Simulation summary

According to DFT-LDA, a sheet of Zr2TaNbS4Se4 (+1.5% biaxial strain in its plane) (remark: doubtful) has a density of electronic states g(E) within roughly 0.2 eV on either side of the Fermi level of 0.554 states/eV per atom.